Computed values

r2SCAN run on Hf2TiGe2 (P4/mbm) finished: calculated band gap = 0.00 eV
PBEsol run on calcium silver silicide Ca2AgSi2 (C2/m) finished: atomic volume = 21.3 Å³/atom
r2SCAN run on ZnBe(CN2)2 (I212121) finished: atomic volume = 11.2 Å³/atom
r2SCAN run on Mg5PdCd4Si10P20 (I-4) finished: bulk modulus B_0 = 81 GPa
r2SCANh run on Ti5Sn17O38(AsO6)(AsO4) (C2) finished: atomic volume = 11.5 Å³/atom
r2SCAN run on Y3Ga5GeO14 (P321), no spin finished: calculated minimum direct energy gap = 4.03 eV
r2SCAN+rVV10 run on rubidium calcium chloride RbCa2Cl5 (C2/m) finished: enthalpy of formation = -2.63 eV/atom
HSEsol run on Ag8In8AsTe7S7I (P1), spin polarisation off finished: enthalpy of formation = -0.40 eV/atom
r2SCAN+rVV10 run on alpha-AgSO4 (C2/c) finished: shear modulus = 24 GPa, elastic modulus (E) = 61 GPa
r2SCAN+U run on AlTi3O8 (P-4m2) (remark: the magnetic order is undecided) finished: magnetization M = 0.08 μ_B/atom
r2SCAN run on Cs5BaPd9Se12 (Cmme) finished: calculated band gap = 0.00 eV
r2SCAN+rVV10 run on AgW13Te4Se22 (R3) finished: atomic volume = 23.1 Å³/atom